Calculations on orthorhombic IrGe2 (space group Pnnm) with HSE12s yield a D(E) averaged from about 0.2 eV below to about 0.2 eV above E_F of 0.280 states/eV per atom, a modulus of rigidity (Hill average) of 83.56 GPa, a Young's modulus (Voigt–Reuss–Hill average) of 213.9 GPa, a polycrystalline Poisson's ratio ν (Hill average) of 0.280, an aggregate compressional wave velocity V_P of 4.967 km/s and a v_t (polycrystal) of 2.747 km/s.

With SG4, we obtain for cubic IrLiCs2Cl6 (space group Fm-3m) a calculated E_g of 1.4 eV.

With HSE06 hybrid DFT, we obtain for MgNbPt2 (space group Cmmm) a calculated E_g of 0.0 eV.

Calculations on SnPbSi2O8 (space group Cmmm) with LMBJ yield a direction-averaged hole mass m_h (harmonic mean) of 1.797 mₑ.

With HLE16, we obtain for rhombohedral Hg4SSeTe2 (space group R3m) a calculated E_g of 0.0 eV.

With HISS, we obtain for Cd3HgSb4As4 (space group R3m) a calculated E_g of 0.0 eV.

With evGW0@r2SCAN, we obtain for Ga2Al3P4As (space group Imm2) (at 4 GPa) a calculated direct gap E_g,dir of 2.266 eV.

With TASK, we obtain for orthorhombic BiAuRb2 (space group Cmcm) (remark: doubtful) a direction-averaged hole mass m_h (harmonic mean) of 1.876 mₑ.